Simulation summary

TiTaW2 (Cmm2, orthorhombic) | DFT (LDA) | cell length a: 3.160 angstrom | unit-cell edge length b: 4.513 angstrom | cell parameter along the c axis: 8.923 angstrom | density: 15.57 g/cm^3 | average distance from each atom to its closest neighbor: 2.701 angstrom | shortest interatomic distance d_min: 2.680 angstrom